clean Si(001)-2×1 covered by a two-atomic-layer Ge overlayer, reaction SiH2Cl2(g) → SiHCl2* + H* (dissociative adsorption) at the two atoms of one dimer (bare Ge and bare Ge), 2.36 nm² cell
functional: rev-vdW-DF2//r2SCAN+rVV10
remark: not checked against measurements
adsorption energy before reaction (negative if bound): -0.42 eV
reaction energy (from the separated reactants to the product): -1.33 eV

Si(100)-(2×1), with one H on each dimer atom, etch step (*Ge)2(*GeH)SiH + H2O2(g) → (*Ge)(*GeH)SiH(OH) + *Ge(OH) (H2O2 breaking the Si-Ge back bond; Ge in place of three of the site's Si neighbours), 1.18 nm² cell
functional: RPBE//r2SCAN+rVV10
remark: not checked against measurements
adsorption energy before reaction (negative if bound): 0.13 eV
reaction energy (from the separated reactants to the product): -2.80 eV

H-terminated GaN(0001), reaction GaCl(g) + H* → GaHCl* (insertion in a surface bond) at a surface Ga atom, H on three top atoms in four, 1.05 nm² cell
functional: RPBE//r2SCAN+rVV10
remark: not checked against measurements
adsorption energy before reaction (negative if bound): -0.88 eV
reaction energy (from the separated reactants to the product): -0.68 eV

β-Si3N4(0001) with surface group densities of 6.0 nm⁻² for OH and 6.0 nm⁻² for NH, etch step (*N)2(*NH)Si(OH) + HF(g) → (*N)(*NH)SiF(OH) + *NH (HF breaking the Si-N back bond (to *N), with a neighbouring group of the surface as the proton's relay), 1.50 nm² cell
functional: HSE06-D3(BJ)//r2SCAN+rVV10 with a ωB97M-V cluster correction
remark: not checked against measurements; the surface is metastable, as it has a lower form
adsorption energy before reaction (negative if bound): -0.50 eV
reaction energy (from the separated reactants to the product): 0.15 eV

alpha-cristobalite SiO2 (101) surface, single silanol coverage 4.9 /nm², reaction O-Hf(C5H5)(NMe2)2* + HCOOH → O-Hf(C5H5)(NMe2)(O2CH)* + HNMe2 (co-reactant's ligand exchange; following O-H* + HfCp(NMe2)3 → O-Hf(C5H5)(NMe2)2* + HNMe2; the grafted Hf is bonded to one O of the surface), 1.63 nm² cell
functional: ωB97M-V//r2SCAN+rVV10
remark: not checked against measurements
adsorption energy before reaction (negative if bound): -0.42 eV
reaction energy (from the separated reactants to the separated products): -0.80 eV
reaction energy (from the separated reactants to the separated products, at the best site found): -1.01 eV
reaction energy (from the separated reactants to the adsorbed products, before desorption): -1.46 eV
desorption energy of the gaseous product: 0.66 eV

otherwise H-terminated 4H-SiC(0001) with bilayer steps, reaction GeH4(g) → GeH3* + H* (dissociative adsorption; GeH3 goes to the C atom and H to the Si atom) at an atom of a step's edge and a top atom bonded to it (bare C and bare Si), 2.62 nm² cell
functional: RPBE//r2SCAN+rVV10
remark: not checked against measurements
adsorption energy before reaction (negative if bound): -0.03 eV
reaction energy (from the separated reactants to the product): -1.59 eV
reaction energy (from the separated reactants to the product, at the best site found): -2.42 eV

clean In0.5Ga0.5P (110) facet, reaction AsH3(g) → AsH2* + H* (dissociative adsorption; AsH2 goes to the Ga atom and H to the P atom) at two bonded surface atoms (bare Ga and bare P), 1.36 nm² cell
functional: RPBE//r2SCAN+rVV10
remark: not checked against measurements; one random arrangement of the alloy
adsorption energy before reaction (negative if bound): -0.05 eV
reaction energy (from the separated reactants to the product): -0.36 eV

fluorinated wurtzite ZnO(10-10), with 11.9 F per nm², ligand transfer F* + SiHCl(CH3)2 → H* + SiFCl(CH3)2, which hands H to a top Zn atom (originally bonded to 4 F and 1 O), 1.34 nm² cell
functional: ωB97M-V//r2SCAN+rVV10
remark: not checked against measurements; the surface is metastable, as it has a lower form
adsorption energy before reaction (negative if bound): -0.59 eV
reaction energy (from the separated reactants to the separated products, in the surface's lowest form found): -0.37 eV